Computed values

We ran HSE06 on r2SCAN geometries on an H atom (neighbours Zn at 1.55 Å (which has 2 O), Zn at 1.81 Å (4 O); nearest O at 2.56 and 2.56 Å) at an O vacancy holding two H (charge 0; as two H on metals; the missing O was bonded to 3 In and 1 Ga; nearest metals Ga at 1.9 Å, In at 2.3 Å, In at 2.4 Å, In at 2.8 Å and In at 3.6 Å) in reduced-density amorphous InGaZnO$_{4}$ (ρ = 5.53 g cm⁻³) (remark: such values missed their lab check, which had only other elements; a learned potential made the glass; includes a lasting rearrangement of the glass) and found that its NQCC C_Q for ²H is 0.078 MHz and its electric field gradient asymmetry parameter is 0.28.
We ran optB88-vdW//rev-vdW-DF2 on the reaction Mo(NH2)F2* + H* → Mo(NH2)F* + HF* on Mo/N-terminated β-Mo2N(001) (remark: this method puts whole depositions too far uphill) and found that its ΔE of reaction with adsorbates at infinite separation is 1.39 eV.
We ran PBEsol on HSE06 geometries on the Y$_\text{i}$ defect in diamond cubic Si (charge 0, spin 3/2, about Td symmetry, nucleus: Si with 4 Si at 2.35 Å, 9.73 Å from the atom with the most spin, mean of 12 alike) (remark: the ground state is unsure; probably depends on the cell's size) and found that its atomic spin population (Voronoi partitioning) is 0.005 electrons.
When Ir growth on Ir(211) by thermal ALD with alternating Ir(C2H4)2Cp and O$_{2}$ pulses (doses: 10 Pa for 2 s then 100 Pa for 10 s, with 5 s purges) is calculated with a mean-field microkinetic model on r2SCAN+rVV10//rev-vdW-DF2 (worse than guessing on published processes) (remark: this model missed its lab check; every site acts as a step edge in the model; the precursor already loosens a ligand as it lands; the model has no sink for the precursor's carbon, so any that stays limits growth; no growth of Ir, with solid IrO2 favoured; that may be false, as this functional puts deposition too far uphill), the net Ir gain per ALD cycle at a substrate temperature of 200 °C is 0.00 atoms/nm² and the net Ir gain per ALD cycle at a substrate temperature of 300 °C is 0.00 atoms/nm².
When one Cl2 molecule in amorphous SiO2 of low density (at one cell's bottleneck, in a ring of 9 Si and 9 O atoms, centred 2.3 Å from the nearest atom of the undisturbed glass, closest contact Cl to O 2.68 Å) is calculated with transition-state theory on r2SCAN+rVV10 (remark: not checked against measurements; the glass is a bond-switching model; uncertain by an order of magnitude or more; a real film may be far more permeable), the log10 of that cell's dilute-gas permeability in mol/(m s Pa) at 200 °C is -24.9, the log10 of that cell's dilute-gas permeability in mol/(m s Pa) at 400 °C is -22.2 and the log10 of that cell's dilute-gas permeability in mol/(m s Pa) at 900 °C is -19.2.
When the Mg$_\text{Hf}$ defect in HfZrO$_{4}$ [Pc] (total spin moment of 0 μB in the 0 charge state and 1 μB in the -1 charge state) is calculated with HISS (remark: the same atoms are lower as another defect; one charge is never the lowest (negative U); one vibration describes it poorly; from an extrapolated curve; such values missed their lab check), the Huang-Rhys parameter for charge state 0, from the relaxed geometry of charge state -1 is 45 and the Huang-Rhys parameter for charge state -1, from the relaxed geometry of charge state 0 is 130.
When a surface Ru atom (bonded to 2 H and 9 Ru; level with the adsorbate-free surface's top heavy atom) beside reacted H2 (split into 2 × H (on Ru)) on Ru(0001) (clean surface) (surface concentration Γ = 0.99 nm⁻²) is calculated with r2SCAN on r2SCAN+rVV10 geometries (remark: other products may be lower), the Ru Bader charge (ground state) is 0.10 e and the q$_{Bader}$(Ru) with the core hole (hole charge included) is -0.20 e.
We ran r2SCAN+rVV10 on bis(cyclopentadienyl)dihydridomolybdenum adsorbed on non-crystalline Al$_{2}$O$_{3}$ with 7.2 surface OH groups per square nanometer (1.11 nm² periodic slab model) (remark: one patch of a glass that a learned potential made; the slab has a lower form) and found that its difference in cell dipole moment, after minus before adsorption (positive if its positive end points outward) is 0.59 e Å, its ZPE correction to E$_{ads}$ is 0.03 eV and its ΔS$_{ads}$ (harmonic, 250 °C, 1 bar) is -180 J/(mol K).
We ran rev-vdW-DF2 on rock-salt ZrC and found that its nearest-neighbour C-C distance is 3.321 Å, its shortest carbon-zirconium distance is 2.348 Å and its nearest-neighbour Zr-Zr distance is 3.321 Å.
When the reaction C2H2(g) → C2H2* (addition to dangling bonds; one C atom bonds to each site) at the two atoms of one dimer (bare Ge and bare Ge) on otherwise Cl-saturated Si(001)(2×1) (2.36 nm² simulation cell) is calculated with r2SCAN+rVV10, the distance between C and Ge at the transition state, the shorter of two bonds the reaction forms is 2.10 Å, the TS bond distance C-Ge, longer of the two bonds formed in the reaction is 2.97 Å and the lower bound on the imaginary mode frequency at the first-order saddle point is 194 cm-1.
When ZrCl$_{3}$ [P6$_{3}$/mcm] is calculated with RPBE//rev-vdW-DF2 (remark: not checked against measurements; has imaginary modes; open d shells are described poorly without a U), the harmonic-phonon reaction enthalpy for formation from solid Zr and Cl$_{2}$ gas (298 K, 1 bar) is -1.682 eV per atom.
When the reaction O-H* + Hf(NMe2)4 → O-Hf(NMe2)3* + HNMe2 (Hf(NMe2)4 = tetrakis(dimethylamido)hafnium) at a full inhibitor layer of methanethiol (bound by MeSH + OH* → CH3S* + H2O; 3.3 per nm²), less one molecule per cell, on amorphous HfO2 with 6.7 OH per nm² (1.19 nm² cell) is calculated with r2SCAN+rVV10 (remark: one patch of a glass that a learned potential made), the r‡(H–N) for the reacting atoms is 1.37 Å, the r‡(Hf–O) for the reacting atoms is 3.83 Å, the r‡(O–H) for the reacting atoms is 1.16 Å and the r‡(Hf–N) for the reacting atoms is 2.17 Å.